hexagonal Nb3SnS6 (P6322, #182)
functional: r²SCAN
phonon energy at 50% accumulation of the 77 K electrical resistivity: 19 meV

tetragonal Au2Nb3 (I4/mmm, #139)
functional: r²SCAN
phonon energy at 50% accumulation of the 77 K electrical resistivity: 14 meV

tetragonal MoPr2C2 (P42/mnm, #136)
functional: r²SCAN
phonon energy at 50% accumulation of the 77 K electrical resistivity: 14 meV

Sc8As4S3 (C2/m)
functional: r²SCAN
phonon energy at 50% accumulation of the 77 K electrical resistivity: 20 meV

Ag3Sn (Imm2)
functional: r²SCAN
phonon energy at 50% accumulation of the 77 K electrical resistivity: 7.9 meV

hexagonal Ga2Ni3Sc (P63/mmc, #194)
functional: r²SCAN
phonon energy at 50% accumulation of the 77 K electrical resistivity: 15 meV

rhombohedral Mo2W3Nb2 (R-3m, #166)
functional: r²SCAN
phonon energy at 50% accumulation of the 77 K electrical resistivity: 20 meV

tetragonal Ni4DyAs2 (P42/mnm, #136)
functional: r²SCAN
phonon energy at 50% accumulation of the 77 K electrical resistivity: 16 meV